DFT results

According to PBE+D3, BaNa3P3Sr2 in #38 has an electron effective mass of 0.16 electron masses.
According to HSEsol, the (100) face of AlAs3In2 in #119 (6.3 Å slab) has a calculated band gap of 0.90 eV.
At the DFT (LDA) level, Sn substituting for P in Pd3P2S8 in P-3m1 (1 in 4) (remark: doubtful: the moment doesn't fit the electron count, so bands are partly filled on this k-mesh) shows a net spin moment of the cell of 0.750 μB and a largest spin moment on one atom of 0.286 μB.
According to DFT (PBEsol), the (001) face of ruthenium ditelluride in #205 (12.9 Å slab) has a calculated smallest direct gap of 0.304 eV.
At the SevenNet-l3i5 (machine-learned potential) level, Ge2HfO16Si2Sn3 in #5 shows a volume of 10.4 Å³ per atom.
At the DFT (r2SCAN) level, ordered SrBrCl0.5I0.5 in #156 (remark: doubtful: the cell and its end members may not have kept one structure) shows an energy of mixing from Sr2Br3I and Sr2Cl3I in the P-6m2 structure of 8.546 meV/atom.
According to DFT (PBEsol), C4NbTa2Ti in #65 (remark: doubtful: it includes the strain energy of another functional's geometry) has a formation energy of -0.76 eV per atom.
According to HSE03, a 2D form of SSeSn in #156 (2-layer-thick film) (remark: doubtful) has an ionization energy of 6.75 eV.
According to DFT (LDA), Cd4MgS5SeZn in #6 has a volume of 23.3 Å³ per atom.
At the DFT (LDA) level, zinc-blende Si0.5Ge0.5 in #216 shows a calculated smallest direct gap of 1.525 eV.
At the DFT (PBE) level, AlIn2Ga3N6 in Cm shows a mean distance from In to its 4 nearest neighbours of 2.146 Å and a mean distance from Ga to its 4 nearest neighbours of 1.994 Å.
According to DFT (r2SCAN), W_Ti in CrN2Ti in #166 (1 in every 7 substituted) has a density of states within about 0.4 eV of the Fermi level of 0.327 states/eV per atom, a spin polarisation near the Fermi level of -29.87 %, a net spin moment of the cell of 12.84 μB and a largest spin moment on one atom of 2.215 μB.